r2SCAN predicts that TaV$_{2}$B (tantalum vanadium boride) [Cmcm] has a Fermi-level DOS including spin-orbit effects of 0.68 per eV per atom and an atomization energy per atom with SOC of 6.23 eV/atom.
r2SCAN predicts that Ca$_{3}$MgAu$_{2}$ intermetallic [Immm] has a Fermi-level DOS including spin-orbit effects of 0.58 per eV per atom.
r2SCAN+U predicts that MoO2Te [P-1] has a Fermi-level DOS including spin-orbit effects of 0.19 per eV per atom.
r2SCAN gives FeRhIr$_{2}$ intermetallic [I$\bar{4}$m2] a Fermi-level DOS including spin-orbit effects of 0.58 per eV per atom and an atomization energy per atom with SOC of 5.78 eV/atom.